First-principles data

Within r2SCAN, a Rh-for-Sn substitution in SnSrO3 in #74 (12.5% Rh doping) is found to have an a-axis length of 5.685 Å, a unit cell dimension b of 8.044 Å, a c-axis lattice parameter of 5.744 Å, a ⟨d_NN⟩ (dopant site, 6-fold coordination) of 2.018 Å and a volumetric strain based on volume per atom of -0.988 %.
A Sr-for-Y substitution in CuAgY in #107 (sublattice concentration 1/9) was studied in r2SCAN, where its a-axis length equals 3.594 Å, its c-axis lattice parameter equals 9.164 Å, its ⟨d_NN⟩ (dopant site, 10-fold coordination) equals 3.073 Å and its volumetric strain based on volume per atom equals 1.722 %.
Within r2SCAN, Al9Cu2Ag2Ni2 in #156 is found to have an a-axis length of 4.173 Å and a c-axis lattice parameter of 15.10 Å.
A Ga-for-Si substitution in Al3Ca4Si in #25 (sublattice concentration 1/4) was studied in r2SCAN, where its a-axis length equals 4.313 Å, its unit cell dimension b equals 4.449 Å, its c-axis lattice parameter equals 11.41 Å, its ⟨d_NN⟩ (dopant site, 2-fold coordination) equals 2.616 Å and its volumetric strain based on volume per atom equals 0.868 %.
Within r2SCAN, an As-for-Ge substitution in Rh3La2Ge in #166 (sublattice concentration 1/4) is found to have an a-axis length of 5.718 Å, a c-axis lattice parameter of 12.05 Å, a ⟨d_NN⟩ (dopant site, 6-fold coordination) of 2.616 Å and a volumetric strain based on volume per atom of -0.091 %.
Within r2SCAN, Zn4PdPt in #12 is found to have an a-axis length of 8.622 Å, a unit cell dimension b of 3.677 Å, a c-axis lattice parameter of 5.605 Å, a crystal density of 11.12 g/cm3, an average distance from each atom to its closest neighbor of 2.673 Å and a conventional unit cell angle β of 108.8 deg.
Mg6IrPd2 in P-3m1 was studied in r2SCAN, where its a-axis length equals 4.557 Å, its c-axis lattice parameter equals 8.568 Å, its crystal density equals 5.935 g/cm3, its average distance from each atom to its closest neighbor equals 2.669 Å and its minimum interatomic distance equals 2.559 Å.
Within r2SCAN, Au4VSc in #123 is found to have an a-axis length of 3.482 Å and a c-axis lattice parameter of 8.633 Å.
Within r2SCAN, a Sn-for-Si substitution (site 1 of 2) in Zr2Si in #157 (sublattice concentration 1/9) is found to have an a-axis length of 7.417 Å, a c-axis lattice parameter of 3.821 Å, a ⟨d_NN⟩ (dopant site, 9-fold coordination) of 2.880 Å and a volumetric strain based on volume per atom of 1.995 %.
A Bi-for-Sb substitution (site 3 of 3) in ordered AlP0.25As0.375Sb0.375 in #8 (sublattice concentration 1/6) was studied in r2SCAN, where its a-axis length equals 26.95 Å, its unit cell dimension b equals 4.117 Å, its c-axis lattice parameter equals 7.138 Å, its ⟨d_NN⟩ (dopant site, 4-fold coordination) equals 2.666 Å and its volumetric strain based on volume per atom equals 0.506 %.
ScNi4Ga in F-43m was studied in r2SCAN, where its a-axis length equals 6.702 Å.
A C-for-N substitution in Al3NP2 in #44 (sublattice concentration 1/9) was studied in r2SCAN, where its a-axis length equals 3.553 Å, its unit cell dimension b equals 10.93 Å, its c-axis lattice parameter equals 5.117 Å, its ⟨d_NN⟩ (dopant site, 4-fold coordination) equals 1.958 Å and its volumetric strain based on volume per atom equals 0.279 %.
Within r²SCAN+D3(BJ), Ta substituting for Nb in HfNbTe4 in P-3m1 (1 in 4) is found to have an a-axis length of 3.827 Å, a c-axis lattice parameter of 13.59 Å, a ⟨d_NN⟩ (dopant site, 6-fold coordination) of 2.810 Å and a volumetric strain based on volume per atom of 0.132 %.
Within PBEsol, an As-for-Bi substitution in USbBi in #129 (sublattice concentration 1/8) is found to have an a-axis length of 4.323 Å, a c-axis lattice parameter of 8.582 Å, a ⟨d_NN⟩ (dopant site, 12-fold coordination) of 3.324 Å and a volumetric strain based on volume per atom of -1.993 %.
Ga3Pt4YLa2 in #21 was studied in PBEsol, where its a-axis length equals 5.913 Å, its unit cell dimension b equals 6.031 Å and its c-axis lattice parameter equals 11.38 Å.
Within r2SCAN, a Ru-for-Li substitution in ferroelectric NbLiO3 (25% Ru doping) is found to have an a-axis length of 5.100 Å, a c-axis lattice parameter of 14.17 Å, a ⟨d_NN⟩ (dopant site, 6-fold coordination) of 2.116 Å and a volumetric strain based on volume per atom of 0.781 %.
Ga4Pd3Ba in #123 was studied in r2SCAN, where its a-axis length equals 4.396 Å and its c-axis lattice parameter equals 8.278 Å.
Within r2SCAN, In2Ga3P5 in I-4m2 is found to have an a-axis length of 3.974 Å and a c-axis lattice parameter of 28.32 Å.
Within r2SCAN, a Sn-for-Si substitution in Mn5Si3-type Zr5Si3 (sublattice concentration 1/12) is found to have an a-axis length of 8.034 Å, a c-axis lattice parameter of 5.595 Å, a ⟨d_NN⟩ (dopant site, 11-fold coordination) of 3.006 Å and a volumetric strain based on volume per atom of 1.551 %.
A Sr-for-Ca substitution in IrCaB in #12 (sublattice concentration 1/12) was studied in r2SCAN, where its a-axis length equals 6.909 Å, its unit cell dimension b equals 8.970 Å, its c-axis lattice parameter equals 6.970 Å, its ⟨d_NN⟩ (dopant site, 17-fold coordination) equals 3.328 Å and its volumetric strain based on volume per atom equals 0.333 %.
A S-for-O substitution (6-fold site) in Ca4O3F2 in #12 (sublattice concentration 1/9) was studied in HSE06, where its a-axis length equals 11.74 Å, its unit cell dimension b equals 3.419 Å, its c-axis lattice parameter equals 8.715 Å, its ⟨d_NN⟩ (dopant site, 6-fold coordination) equals 2.652 Å and its volumetric strain based on volume per atom equals 4.972 %.
Within r2SCAN, TiMo in Pmmn is found to have an a-axis length of 4.481 Å, a unit cell dimension b of 6.335 Å, a c-axis lattice parameter of 9.019 Å, a crystal density of 7.463 g/cm3, an average distance from each atom to its closest neighbor of 2.666 Å and a minimum interatomic distance of 2.591 Å.
An As-for-N substitution (site 2 of 5) in ordered Hf0.6Zr0.2Ti0.2N in #160 (sublattice concentration 1/20) was studied in r2SCAN, where its a-axis length equals 3.213 Å, its c-axis lattice parameter equals 39.24 Å, its ⟨d_NN⟩ (dopant site, 6-fold coordination) equals 2.482 Å and its volumetric strain based on volume per atom equals 3.455 %.
A Bi-for-Zn substitution in wurtzite ZnTe (sublattice concentration 1/18) was studied in r2SCAN, where its a-axis length equals 4.340 Å, its c-axis lattice parameter equals 7.221 Å, its ⟨d_NN⟩ (dopant site, 4-fold coordination) equals 3.052 Å and its volumetric strain based on volume per atom equals 2.984 %.
Within PBEsol, a Fe-for-Cu substitution in ordered ZrCuSiAs0.5P0.5 in #99 (sublattice concentration 1/8) is found to have an a-axis length of 3.598 Å, a c-axis lattice parameter of 9.391 Å, a ⟨d_NN⟩ (dopant site, 8-fold coordination) of 2.472 Å and a volumetric strain based on volume per atom of -0.419 %.
An Ag-for-Zn substitution in Al2Zn2Mg in #139 (sublattice concentration 1/10) was studied in r2SCAN, where its a-axis length equals 3.879 Å, its c-axis lattice parameter equals 11.74 Å, its ⟨d_NN⟩ (dopant site, 5-fold coordination) equals 2.610 Å and its volumetric strain based on volume per atom equals 0.800 %.
Experimentally, AgFeS2 (I-42d) has a = 5.66, c = 10.3 Å (chalcopyrite, 298 K). AgFeS2 in I-42d was studied in r2SCAN, where its a-axis length equals 5.656 Å and its c-axis lattice parameter equals 10.39 Å.
A Pd-for-Ti substitution in CsCl-type CoTi (sublattice concentration 1/16) was studied in r2SCAN, where its a-axis length equals 2.980 Å, its ⟨d_NN⟩ (dopant site, 8-fold coordination) equals 2.688 Å and its volumetric strain based on volume per atom equals -0.795 %.
Within r²SCAN+D3(BJ), NbOBrI2 in #5 is found to have an a-axis length of 14.47 Å, a unit cell dimension b of 3.908 Å and a c-axis lattice parameter of 12.21 Å.
Within r2SCAN, In2CoNiSb2 in R3m is found to have an a-axis length of 4.364 Å, a c-axis lattice parameter of 21.42 Å, a crystal density of 8.331 g/cm3, an average distance from each atom to its closest neighbor of 2.658 Å and a minimum interatomic distance of 2.643 Å.
GaNbMg14 in #187 was studied in r2SCAN, where its a-axis length equals 6.249 Å and its c-axis lattice parameter equals 9.985 Å.
Al5FeSc in #123 was studied in r2SCAN, where its a-axis length equals 4.118 Å and its c-axis lattice parameter equals 6.627 Å.